{"formula": "SrPdSi", "sg": "P213, no. 198", "xc": "DFT-PBE", "cell volume per atom [Å^3/atom]": 23.5}